Within r2SCAN+rVV10//rev-vdW-DF2, the reaction SiH3CH3* → SiH2CH3* + H* on Si-terminated C54-TiSi2(111) precovered with 15.4 F per nm² (1.36 nm² cell) (remark: the same calculation in rev-vdW-DF2 missed its lab check on clean surfaces' barriers; the surface itself rearranges; the layer rearranges into a lower form than its reference; the layer has a lower arrangement that the search missed; counts from the reactant's rearranged layer; the top may be too high, as its layer is in a higher form than the reactant's; may include a further rebuilding of the surface) is found to have an ETS − EIS, with the adsorbed reactant as initial state of 2.11 eV. the reaction Rh(CH2CHCHCH2)(Cp)* → Rh(CH2CHCCH2)(Cp)* + H* on Rh(111) precovered with 12.7 H per nm² (in-plane cell area 1.57 nm²) was studied in optB88-vdW//rev-vdW-DF2 (remark: the same calculation in rev-vdW-DF2 missed its lab check on clean surfaces' barriers; an adsorbate's ring lies on the surface, and has nearly left its metal; an adsorbed state may be short-lived; the barrier may be too high, as the path starts above the reactants' lowest state), where its ETS − EIS, with the adsorbed reactant as initial state equals 1.70 eV. Within optB88-vdW//rev-vdW-DF2, the formation of CH₂CH₂OH* and H* from CH₃CH₂OH* on the Mo(110) slab with Cp preadsorbed at a surface density of 2.3 nm⁻² (in-plane cell area 1.75 nm²) (remark: the same calculation in rev-vdW-DF2 missed its lab check on clean surfaces' barriers) is found to have an ETS − EIS, with the adsorbed reactant as initial state of 0.90 eV and a reverse barrier height, Eb,rev, from products at infinite separation on the surface of 1.13 eV. Within optB88-vdW//rev-vdW-DF2, the reaction Ni(acac)* → Ni* + acac* on Si-terminated NiSi2(111) (acac: acetylacetonate) (remark: the same calculation in rev-vdW-DF2 missed its lab check) is found to have an ETS − EIS, with the adsorbed reactant as initial state of 0.24 eV. Within rev-vdW-DF2, CH₃OH* → CH₂OH* + H* on Ir(111) at an hfac precoverage of 1.9 nm⁻² (1.61 nm² cell, hfac: hexafluoroacetylacetonate) (remark: this method missed its lab check on clean surfaces' barriers) is found to have an ETS − EIS, with the adsorbed reactant as initial state of 0.95 eV and a reverse barrier height, Eb,rev, from products at infinite separation on the surface of 0.90 eV. the reaction (EtCp)* → CH3CH2CCHCHCHCH* on Co/Si-terminated CoSi2(110) was studied in rev-vdW-DF2 (remark: this method missed its lab check), where its ETS − EIS, with the adsorbed reactant as initial state equals 0.79 eV. Within optB88-vdW//rev-vdW-DF2, Al(CH₃)Cl(ads) → AlCl(ads) + CH₃(ads) on NiAl(100) with Al termination (remark: the same calculation in rev-vdW-DF2 missed its lab check) is found to have an ETS − EIS, with the adsorbed reactant as initial state of 0.47 eV. Within RPBE//rev-vdW-DF2, the reaction Al(C2H5)3Cl* → Al(C2H5)3* + Cl* on Al-terminated D023-ZrAl3(110) (remark: only an estimate, as no saddle converged; further bonds break past the saddle) is found to have an ETS − EIS, with the adsorbed reactant as initial state of 0.30 eV. the reaction Ni(CH3C(CH2)CH3)Cl* → NiCl* + CH3C(CH2)CH3* on Al-terminated Ni2Al3(10-11) was studied in optB88-vdW//rev-vdW-DF2 (remark: the same calculation in rev-vdW-DF2 missed its lab check), where its ETS − EIS, with the adsorbed reactant as initial state equals 0.62 eV. the reaction SiH₂Cl₂* → SiHCl₂* + H* on Si-terminated IrSi(011) (axes b < a < c) precovered with 19.1 Ir per nm² (in-plane cell area 1.57 nm²) was studied in optB88-vdW//rev-vdW-DF2 (remark: the same calculation in rev-vdW-DF2 missed its lab check on clean surfaces' barriers; the surface itself rearranges; it may split as it lands; the saddle is mainly another motion than the bond's breaking), where its ETS − EIS, with the adsorbed reactant as initial state equals 0.09 eV. the reaction SiHCl3* → SiHCl2* + Cl* on Si-terminated tetragonal MoSi2(112) precovered with 4.0 PF3 per nm² (1.24 nm² cell) was studied in r2SCAN+rVV10//rev-vdW-DF2 (remark: the same calculation in rev-vdW-DF2 missed its lab check on clean surfaces' barriers; an adsorbed state may be short-lived; the layer has a lower arrangement that the search missed; the search may have missed a lower arrangement of the layer; only an estimate, as no saddle converged), where its ETS − EIS, with the adsorbed reactant as initial state equals 0.74 eV. the decomposition of SiH₃CH₃* to SiH₂CH₃* + H* over silicon-terminated TaSi₂(10-12) with preadsorbed fluorine (15.7 atoms/nm²) (in-plane cell area 1.53 nm²) was studied in optB88-vdW//rev-vdW-DF2 (remark: the same calculation in rev-vdW-DF2 missed its lab check on clean surfaces' barriers; the surface itself rearranges; the layer rearranges into a lower form than its reference; the layer has a lower arrangement that the search missed; counts from the reactant's rearranged layer; the search may have missed a lower arrangement of the layer; may include a further rebuilding of the surface), where its ETS − EIS, with the adsorbed reactant as initial state equals 0.57 eV. SiI₃OH(ads) → SiI₃(ads) + OH(ads) on Mo₅Si₃(110) with Si termination was studied in rev-vdW-DF2 (remark: this method missed its lab check; an adsorbed state has a lower form, perhaps behind a barrier; the path may rise further; only an estimate, as no saddle converged), where its ETS − EIS, with the adsorbed reactant as initial state equals 0.19 eV. Within rev-vdW-DF2, the reaction Cu(CF3C(O)CC(CF3)O)(cod)* → Cu(cod)* + CF3C(O)CC(CF3)O* on Al/Cu-terminated η2-CuAl(001) (axes b < c < a) (cod: 1,5-cyclooctadiene) (remark: this method missed its lab check) is found to have an ETS − EIS, with the adsorbed reactant as initial state of 0.23 eV. Within optB88-vdW//rev-vdW-DF2, the reaction Hf(CH2)(CH3)Cp2* → Hf(CH3)Cp2* + CH2* on Hf/N-terminated HfN(100) (remark: the same calculation in rev-vdW-DF2 missed its lab check) is found to have an ETS − EIS, with the adsorbed reactant as initial state of 1.14 eV. Within RPBE//rev-vdW-DF2, TiI* → Ti* + I* on Al-terminated Al₃Ti(110) with 10.7 C/nm² precoverage (in-plane cell area 1.4 nm²) (remark: the surface itself rearranges; the layer has a lower arrangement that the search missed; may include a further rebuilding of the surface) is found to have an ETS − EIS, with the adsorbed reactant as initial state of 0.23 eV.